The band of the bend of CH bonded to two C (the 5th highest in wavenumber of 7 such; 2 modes per cell) at the reacting site after the step Si-H* + CoCp2 → Si-C5H5* + CoH(C5H5) on H/Si(100)-(2×1) at 1 ML coverage (one H on each dimerized Si) (simulation cell of 1.2 nm²) was studied in rev-vdW-DF2 (remark: the product may have lower forms), where its harmonic wavenumber (intensity-weighted mean) equals 897 cm-1.